| compound | symmetry | system | functional | remark | result |
|---|---|---|---|---|---|
| chalcopyrite CuInS2 | I-42d, #122 | (110) slab, 3.9 Å thin film | PBEsol | doubtful: it includes the strain energy of another functional's geometry | surface energy 0.42 J/m2 |
| As2S3 | - | two-dimensional crystal | PET-OMat-S+D3(BJ) (machine-learned potential) | doubtful: it relaxed to a cell whose proportions differ from the given one's by over 8% | formation energy -0.11 eV/atom |